Calculations on the band of the O-H stretch of weakly hydrogen-bonded OH bonded to Si (the 3rd highest in wavenumber of 3 such; one mode per cell) at the reacting site after the step O-H* + HfCp2Cl2 → O-Hf(C5H5)2Cl* + HCl on SiO2(101) (α-cristobalite, 4.9 single silanols/nm²) (1.6 nm² cell) with rev-vdW-DF2 (remark: such values missed their lab check in r2SCAN+rVV10; the product may have lower forms) yield a harmonic wavenumber of 3545 cm-1.
Calculations on the band of the symmetric C-H stretch of CH3 bonded to Ga (2 modes per cell) at the reacting site before the step O-GaMe2* + H2O → O-GaMe(OH)* + CH4 (earlier: GaMe3 binds at O-H and loses Me as CH4) on amorphous InGaZnO4 with 6.9 OH per nm² (1.2 nm² cell) with r²SCAN+rVV10 (remark: such values missed their lab check in r2SCAN+rVV10; one small patch, and a learned potential made the glass) yield a harmonic wavenumber (intensity-weighted mean) of 3009 cm-1, an anharmonic wavenumber (Morse estimate) of 2881 cm-1 and a harmonic wavenumber with D in place of H of 2159 cm-1.
Calculations on Si incorporated on the Al sublattice paired with a native O interstitial in α-Al2O3 (charge +1, C1 symmetry, local vibrational mode: the 2nd highest of 2, shared by the defect's O and Si) with PBEsol at r²SCAN's lattice (remark: its lab check passed, but had no case like this) yield a harmonic wavenumber of 916 cm-1.
Calculations on the band of the bend of OH bonded to Al (mixed with the Al-O stretch of OH bonded to Al; 4 modes per cell) at the reacting site before the step O-H* + MoO2Cl2 → O-MoO2Cl* + HCl on AlN(10-10), with one OH on each top Al and one H on each top N (0.9 nm² cell) with r²SCAN+rVV10 yield a harmonic wavenumber (intensity-weighted mean) of 831 cm-1 and a harmonic wavenumber with D in place of H of 614 cm-1.
With r²SCAN+rVV10, we obtain for the band of the umbrella of CH3 bonded to C (2 modes per cell) at the reacting site after the step O-H* + GaEt3 → O-GaEt2* + C2H6 on hydroxylated m-HfO2(-111) (2.3 terminal OH and 2.3 μ-OH per nm²) (1.3 nm² cell) (remark: such values missed their lab check in r2SCAN+rVV10; the product may have lower forms) a harmonic wavenumber (intensity-weighted mean) of 1385 cm-1.
Calculations on the band of the symmetric Si-Cl stretch of Cl bonded to Si (mixed with the motion of the slab's own bonds; Ge-Si stretch of Si bonded to three Cl and Ge; the lower in wavenumber of 2 such; one mode per cell) at the reacting site after the step SiHCl3(g) → SiCl3* + H* (at the two atoms of one dimer (bare Si and bare Ge)) on bare silicon (001) surface with a 2×1 reconstruction (2.4 nm² cell) with r²SCAN+rVV10 (remark: the product may have lower forms; less sure, as it couples to atoms that were held) yield a harmonic wavenumber of 312 cm-1 and a harmonic wavenumber with D in place of H of 308 cm-1.
Calculations on Al incorporated on the Si sublattice paired with a Si-on-Hf antisite defect in hafnon (HfSiO4) (charge -2, C1 symmetry, local vibrational mode: the highest of 2, in a phonon gap) with RPBE at r²SCAN's lattice (remark: its lab check passed, but had no case like this) yield a harmonic wavenumber of 827 cm-1.
Calculations on the band of the symmetric Si-C stretch of CH3 bonded to Si (one mode per cell) at the reacting site after the step SiMe3(NMe2) → SiMe3* + NMe2* on uncovered hexagonal La2O3(0001) (1.2 nm² cell) with r²SCAN+rVV10 (remark: such values missed their lab check in r2SCAN+rVV10; the product may have lower forms) yield a harmonic wavenumber of 613 cm-1 and a harmonic wavenumber with D in place of H of 547 cm-1.
With PBEsol, we obtain for the band of the symmetric N-H stretch of hydrogen-bonded NH2 bonded to Si (one mode per cell) at the reacting site before the step N-H* + Hf(NMe2)4 → N-Hf(NMe2)3* + HNMe2 on amorphous Si3N4 with 4.3 NH2 and 4.3 NH per nm² (1.2 nm² cell) (remark: such values missed their lab check in r2SCAN+rVV10; one small patch, and a learned potential made the glass) a harmonic wavenumber of 3375 cm-1.
Calculations on the band of the antisymmetric Mo-F stretch of F bonded to Mo and Rh (the higher in wavenumber of 2 such; one mode per cell) at the reacting site after the step MoF6 → MoF5* + F* on bare Rh(111) (1.0 nm² cell) with r²SCAN+rVV10 (remark: such values missed their lab check in r2SCAN+rVV10; the product may have lower forms) yield a harmonic wavenumber of 495 cm-1.
Calculations on the band of the in-plane vibration of H bonded to three Mo (mixed with the up-and-down vibration of H bonded to three Mo; the higher in wavenumber of 2 such; one mode per cell) at the reacting site after the step H2O → OH* + H* (H2O dissociates at a bond to H) on bare (110)-oriented Mo (1.1 nm² cell) with rev-vdW-DF2 (remark: such values missed their lab check in r2SCAN+rVV10; the product may have lower forms) yield a harmonic wavenumber of 795 cm-1.
Calculations on the band of the rock of CH3 bonded to C (mixed with the antisymmetric N-C stretch of CH bonded to two C and N; the highest in wavenumber of 5 such; 2 modes per cell) at the reacting site after the step SiH3(NiPr2) → SiH3* + NiPr2* on bare Ru(0001) (1.0 nm² cell) with rev-vdW-DF2 (remark: such values missed their lab check in r2SCAN+rVV10; the product may have lower forms) yield a harmonic wavenumber (intensity-weighted mean) of 1138 cm-1.
Calculations on the band of the bend of CH bonded to two C and Ru (mixed with the skeletal bend at CH bonded to two C and Ru; the 6th highest in wavenumber of 7 such; 11 modes per cell) at the reacting site after the step RuCp2 → C10H9Ru* + H* (RuCp2 dissociates at a C-H bond of a ring) on (2×2)-O/Ir(111), 0.25 ML in fcc hollow sites (1.0 nm² cell) with r²SCAN+rVV10 (remark: such values missed their lab check in r2SCAN+rVV10; the product may have lower forms) yield a harmonic wavenumber (intensity-weighted mean) of 856 cm-1 and a harmonic wavenumber with D in place of H of 690 cm-1.
Calculations on the band of the bend of GeH bonded to three Ge (4 modes per cell) beside the reacting site before the step H2S(g) → SH* + H* (at two bonded surface atoms (bare Ge and bare Ge)) on otherwise H-covered Ge(110) (1.4 nm² cell) with rev-vdW-DF2 yield a harmonic wavenumber (intensity-weighted mean) of 542 cm-1.
With HSE06 at r²SCAN's lattice, we obtain for Al incorporated on the Ga sublattice paired with Si incorporated on the Ga sublattice in monoclinic Ga2O3 (charge +1, at a 6-fold site of Ga and a 4-fold site of Ga, Cs symmetry, local vibrational mode: the highest of 4, mainly a stretch of O-Si) (remark: its lab check passed, but had no case like this) a harmonic wavenumber of 903 cm-1.